Calculated properties

tetragonal BaCa2La (P4/mmm, tetragonal) was studied in DFT-r2SCAN, where its density equals 3.16 g/cm³. SiSe (Imma) was studied in r2SCAN+rVV10 (remark: elastically unstable), where its density equals 3.38 g/cm³. Within r2SCAN+rVV10, tetragonal Ba2MgZnSb4 (I-4m2, tetragonal) is found to have a density of 5.74 g/cm³. tetragonal MnPd3Zn4 (P4/mmm, tetragonal) was studied in DFT-r2SCAN (remark: elastically unstable), where its density equals 9.40 g/cm³. Within DFT-r2SCAN, tetragonal Sc4FeAu3 (P4/mmm, tetragonal) is found to have a density of 9.19 g/cm³. Within DFT-r2SCAN, cubic Sc2(CO3)3 (scandium(III) carbonate) (I213, cubic) is found to have a density of 2.63 g/cm³. tetragonal InGa6 (P4/nbm, tetragonal) was studied in DFT-r2SCAN, where its density equals 6.46 g/cm³. orthorhombic AgAu2GeSe4 (I222, orthorhombic) was studied in r2SCAN+rVV10, where its density equals 7.81 g/cm³. monoclinic SnNSe (P21/c, monoclinic) was studied in r2SCAN+rVV10, where its density equals 4.22 g/cm³. orthorhombic Sr2TmNbO6 (Imm2, orthorhombic) was studied in DFT-r2SCAN, where its density equals 6.23 g/cm³. tetragonal Ba2Au3In4Ga (P-4m2, tetragonal) was studied in DFT-r2SCAN, where its density equals 8.79 g/cm³. YAgIn6 (Cmmm) was studied in DFT-r2SCAN (remark: elastically unstable), where its density equals 7.47 g/cm³. trigonal AgNi3O2F6 (P-3m1, trigonal) was studied in r2SCAN+U (remark: elastically unstable), where its density equals 4.77 g/cm³. Sr2GaSbO6 (I4/m) was studied in DFT-r2SCAN, where its density equals 6.30 g/cm³. Experiment gives it a density of 6.22 g/cm³ (tetragonal). orthorhombic MnFe6B2 (Immm, orthorhombic) was studied in DFT-r2SCAN, where its density equals 7.32 g/cm³. tetragonal MgAu6Ge (I4/mmm, tetragonal) was studied in DFT-r2SCAN (remark: elastically unstable), where its density equals 14.9 g/cm³. Within DFT-r2SCAN, Mn2NiGa martensite (I-4m2, tetragonal) is found to have a density of 7.72 g/cm³. tetragonal HfTiTaPd (P4mm, tetragonal) was studied in DFT-r2SCAN, where its density equals 12.1 g/cm³. Within DFT-r2SCAN, SrPdO3 (C2221) is found to have a density of 6.19 g/cm³. Within DFT-r2SCAN, La4Ni2Ga5 (P2/m) is found to have a density of 6.57 g/cm³. Within DFT-r2SCAN, La2PdAg3 (Pmm2) (remark: elastically unstable) is found to have a density of 8.09 g/cm³. Zr4CoP (P4/mcc) was studied in DFT-r2SCAN, where its density equals 6.78 g/cm³. Within DFT-r2SCAN, Ba4HfTi3O12 (I4mm) is found to have a density of 6.64 g/cm³. Within r2SCAN+rVV10, Sn2Bi (Fmmm) (remark: elastically unstable) is found to have a density of 8.39 g/cm³. orthorhombic Sc3Cu4Ga4 (Immm, orthorhombic) was studied in DFT-r2SCAN, where its density equals 6.29 g/cm³. Within r2SCAN+rVV10, CoC6O2N6H8 (C2/m) is found to have a density of 1.78 g/cm³. orthorhombic CaAl4S7 (Pmn21, orthorhombic) was studied in DFT-r2SCAN, where its density equals 2.22 g/cm³. monoclinic Sr2TiIrO6 (C2/m, monoclinic) was studied in DFT-r2SCAN, where its density equals 7.04 g/cm³. orthorhombic Au5Al2Bi (Immm, orthorhombic) was studied in DFT-r2SCAN (remark: elastically unstable), where its density equals 13.2 g/cm³. monoclinic In2O3 (indium sesquioxide) (C2/m, monoclinic) was studied in DFT-r2SCAN (remark: elastically unstable), where its density equals 6.99 g/cm³. In experiments on In2O3 (D5_3, Ia-3), the density is 7.179 g/cm³. La2Pd3Al4Ge (P-4m2) was studied in DFT-r2SCAN, where its density equals 6.50 g/cm³. tetragonal C20H20AgF6N4P (I-4, tetragonal) was studied in r2SCAN+rVV10, where its density equals 1.80 g/cm³.